{"formula": "UCuPO", "sg": "P4/nmm", "case": "(100) surface, 5.6 Å film", "xc": "LDA+U", "remark": "doubtful: it includes the strain energy of another functional's geometry", "surface energy σ [J/m^2]": 1.78}
{"formula": "BaScCuTe3", "sg": "P21/m", "case": "(010) surface, 8.5 Å film", "xc": "PBEsol", "surface energy σ [J/m^2]": 0.48}